DFT results

At the r²SCAN+rVV10 level, the (011) facet of orthorhombic ThSe₂ (thorium(IV) selenide) (Pnma, orthorhombic) shows an E_surf of 0.72 J/m2.

According to r²SCAN+U, monoclinic Os₄Cd₃CuO₁₄ (C2, monoclinic) (remark: the magnetic order is undecided) has a total magnetic moment per atom of 0.05 μ_B/atom.

At the r²SCAN level, orthorhombic Al₃ScO₆ (Pbca, orthorhombic) shows a total magnetic moment per atom of 0.00 μ_B/atom.

According to r²SCAN, the (101) facet of monoclinic Be₂₃Si₅N₂₂ (Pm, monoclinic) (remark: may be polar) has an E_surf of 2.17 J/m2.